- gas-phase reaction Ru(C2H5)Cp(CO)2 + SiH(NH2)3 → RuHCp(CO)2 + Si(NH2)3(CH2CH3), second reactant: a molecular model of a hydride on nitride; surface modeled: silicon nitride: ωB97X-D3(BJ) S(products) − S(reactants) at 298 K and 1 bar 9.5 J/(mol K), ΔZPVE from reactants to products -1.8 kJ mol⁻¹